Computed values

Compound  System  Functional  Remark  Mean Bader charge of the Ge bonded to it (before the kick) [e]
H:Si₀.₅Ge₀.₅(100)-2×1 with one terminal H on each of the two atoms of every dimer  recoil ejection of H from the surface, topmost H, bonded to 1 surface Ge atom, initial velocity along the outward normal, 1.22 nm² supercell, T = 0 K  r²SCAN  Bader's method divides the host's own bonds unreliably  0.20